Q: What does r²SCAN give for hexagonal MgTa2N3 (magnesium tantalum nitride) in P63/mcm?
A: The average QTAIM atomic volume of Mg is 4.3 Å3, the average QTAIM atomic volume of Ta is 11.1 Å3 and the average QTAIM atomic volume of N is 11.6 Å3.

Q: What does r²SCAN give for orthorhombic O3SeSr in Pnma?
A: The average QTAIM atomic volume of Sr is 17.0 Å3, the average QTAIM atomic volume of Se is 13.6 Å3 and the average QTAIM atomic volume of O is 15.3 Å3.

Task: estimate the r²SCAN result for tetragonal Nb-Rh-Pt compound NbRh4Pt4 in I4/mmm.
Answer: average QTAIM atomic volume of Nb 11.2 Å3, average QTAIM atomic volume of Rh 14.2 Å3 and average QTAIM atomic volume of Pt 16.1 Å3

Q: What does r2SCAN+rVV10 give for RbLaSe2 in R-3m?
A: The average QTAIM atomic volume of Rb is 29.2 Å3, the average QTAIM atomic volume of La is 22.5 Å3 and the average QTAIM atomic volume of Se is 41.5 Å3.

Task: estimate the r2SCAN+rVV10 result for monoclinic K3Y2PuSe6 (potassium yttrium plutonium selenide) in C2/m.
Answer: average QTAIM atomic volume of K 21.3 Å3, average QTAIM atomic volume of Y 15.4 Å3, average QTAIM atomic volume of Pu 21.6 Å3 and average QTAIM atomic volume of Se 38.7 Å3

Q: What does r²SCAN give for Ti6VS12 in C2/m?
A: The average QTAIM atomic volume of Ti is 8.9 Å3, the average QTAIM atomic volume of V is 10.4 Å3 and the average QTAIM atomic volume of S is 24.3 Å3.

Task: estimate the r²SCAN result for orthorhombic CaCuSSe2Y in Cmcm.
Answer: average QTAIM atomic volume of Ca 14.2 Å3, average QTAIM atomic volume of Y 14.4 Å3, average QTAIM atomic volume of Cu 13.9 Å3, average QTAIM atomic volume of Se 31.8 Å3 and average QTAIM atomic volume of S 26.4 Å3

Q: What does r²SCAN give for hexagonal Y10In3Te3 (yttrium indium telluride) in P-62m?
A: The average QTAIM atomic volume of Y is 20.9 Å3, the average QTAIM atomic volume of In is 41.7 Å3 and the average QTAIM atomic volume of Te is 39.5 Å3.

Q: What does r²SCAN give for tetragonal CaCoZnP (calcium cobalt zinc phosphide) in P4/nmm?
A: The average QTAIM atomic volume of Ca is 14.4 Å3, the average QTAIM atomic volume of Co is 11.4 Å3, the average QTAIM atomic volume of Zn is 25.1 Å3 and the average QTAIM atomic volume of P is 21.9 Å3.

Task: estimate the r²SCAN result for orthorhombic Sc2ZrAs3 (scandium zirconium arsenide) in Pnma.
Answer: average QTAIM atomic volume of Sc 11.0 Å3, average QTAIM atomic volume of Zr 14.4 Å3 and average QTAIM atomic volume of As 28.6 Å3

Q: What does r2SCAN+rVV10 give for orthorhombic RbKAuSb (rubidium potassium gold antimonide) in Ama2?
A: The average QTAIM atomic volume of Rb is 30.1 Å3, the average QTAIM atomic volume of K is 24.4 Å3, the average QTAIM atomic volume of Au is 36.7 Å3 and the average QTAIM atomic volume of Sb is 48.0 Å3.

Task: estimate the r²SCAN result for tetragonal Nb-Mo-Ru compound Nb4MoRu in P4/mmm.
Answer: average QTAIM atomic volume of Nb 15.8 Å3, average QTAIM atomic volume of Mo 18.2 Å3 and average QTAIM atomic volume of Ru 19.5 Å3

Q: What does r2SCAN+rVV10 give for monoclinic C8H7BrO4 in P21/c?
A: The average QTAIM atomic volume of C is 8.5 Å3, the average QTAIM atomic volume of H is 6.1 Å3, the average QTAIM atomic volume of O is 15.9 Å3 and the average QTAIM atomic volume of Br is 33.6 Å3.

Q: What does r²SCAN give for Ca3Au14Bi in P3m1?
A: The average QTAIM atomic volume of Ca is 13.4 Å3, the average QTAIM atomic volume of Au is 21.2 Å3 and the average QTAIM atomic volume of Bi is 27.2 Å3.

Q: What does r²SCAN give for K4IO6 in R-3c?
A: The average QTAIM atomic volume of K is 20.2 Å3, the average QTAIM atomic volume of I is 8.3 Å3 and the average QTAIM atomic volume of O is 17.1 Å3.

Q: What does r2SCAN+rVV10 give for triclinic C36H20N10O10Pb2 in P-1?
A: The average QTAIM atomic volume of Pb is 22.3 Å3, the average QTAIM atomic volume of C is 9.3 Å3, the average QTAIM atomic volume of O is 15.9 Å3, the average QTAIM atomic volume of N is 13.1 Å3 and the average QTAIM atomic volume of H is 6.0 Å3.

Task: estimate the r²SCAN result for orthorhombic ScIrGe2 (scandium iridium germanide) in Immm.
Answer: average QTAIM atomic volume of Sc 11.7 Å3, average QTAIM atomic volume of Ir 23.3 Å3 and average QTAIM atomic volume of Ge 17.9 Å3

Q: What does r²SCAN give for tetragonal Mg-Pd-Au compound Mg2Pd5Au in I4/mmm?
A: The average QTAIM atomic volume of Mg is 5.4 Å3, the average QTAIM atomic volume of Pd is 18.6 Å3 and the average QTAIM atomic volume of Au is 20.5 Å3.

Q: What does r2SCAN+rVV10 give for triclinic C16H14O2S in P-1?
A: The average QTAIM atomic volume of C is 10.4 Å3, the average QTAIM atomic volume of H is 6.1 Å3, the average QTAIM atomic volume of O is 16.8 Å3 and the average QTAIM atomic volume of S is 26.1 Å3.

Task: estimate the r²SCAN result for rhombohedral Ba-Au compound BaAu3 in R-3m.
Answer: average QTAIM atomic volume of Ba 27.1 Å3 and average QTAIM atomic volume of Au 26.0 Å3

Task: estimate the r2SCAN+rVV10 result for Ca2AtCl3 in C2/m.
Answer: average QTAIM atomic volume of Ca 13.7 Å3, average QTAIM atomic volume of At 54.7 Å3 and average QTAIM atomic volume of Cl 35.7 Å3

Q: What does r²SCAN give for monoclinic Ta2O5 (tantalum oxide) in C2/m?
A: The average QTAIM atomic volume of Ta is 9.4 Å3 and the average QTAIM atomic volume of O is 15.1 Å3.

Task: estimate the r2SCAN+rVV10 result for monoclinic AgHfCl6 (silver hafnium chloride) in C2/m.
Answer: average QTAIM atomic volume of Ag 18.8 Å3, average QTAIM atomic volume of Hf 11.4 Å3 and average QTAIM atomic volume of Cl 30.4 Å3

Task: estimate the r2SCAN+rVV10 result for orthorhombic Ag2SeSiTe2 in Cmc21.
Answer: average QTAIM atomic volume of Ag 24.0 Å3, average QTAIM atomic volume of Si 14.2 Å3, average QTAIM atomic volume of Te 37.2 Å3 and average QTAIM atomic volume of Se 30.5 Å3